{"compound": "(1 1 0) TiB12 surface", "space_group": "Fm-3m, #225", "method": "DFT-r2SCAN", "remark": "perhaps lowered by a distortion", "surface energy per unit area [J/m²]": 2.73}